Calculated properties

Task: estimate the r2SCAN+rVV10 result for BaMg2Bi2 [P-3m1].
Answer: me* 0.34 m₀

Q: What does r2SCAN meta-GGA give for KSi2N3 [C2/c]?
A: The me* is 0.86 m₀.

Q: What does r2SCAN meta-GGA give for NaScSn [P4/nmm]?
A: The me* is 0.59 m₀.

Q: What does r2SCAN+rVV10 give for RbAgHfTe3 [P21/m]?
A: The me* is 0.61 m₀.

Q: What does r2SCAN+D4 give for ZnWO2Cl4 [Cm]?
A: The me* is 2.67 m₀.

Task: estimate the r2SCAN+rVV10 result for KLaSiS4 [P21].
Answer: me* 1.57 m₀

Task: estimate the r2SCAN+D4 result for W2MoSe4S2 [P3m1].
Answer: me* 0.43 m₀

Task: estimate the r2SCAN meta-GGA result for GaAlSnO5 [C2/m].
Answer: me* 0.37 m₀

Q: What does r2SCAN+rVV10 give for AsTeI [Pc]?
A: The me* is 0.09 m₀.

Q: What does r2SCAN meta-GGA give for PtSnS [Pca21]?
A: The me* is 0.25 m₀.

Task: estimate the r2SCAN+D4 result for Lu2AgCuSe4 [Pmn21].
Answer: me* 0.68 m₀

Task: estimate the r2SCAN+rVV10 result for Zr2N2ICl [Pmmn].
Answer: me* 0.51 m₀